Crystal  Space group  System  Functional  Remark  Fermi-contact hyperfine coupling a for silicon-29 [MHz]  Anisotropic part b of the silicon-29 hyperfine interaction (where A∥ = a + 2b) [MHz]
diamond cubic Si  Fd-3m  In on Si's site next to a vacancy of Si, charge -2, spin 1/2, about C2h symmetry, nucleus: Si with 3 Si at 2.34 to 2.38 Å and 1 In at 2.81 Å, 3.76 Å from the atom with the most spin, mean of 2 alike  r2SCAN on HSE06 geometries  rough, as it's sensitive to the k-mesh; the isotropic part lacks core polarization  28.8  0.67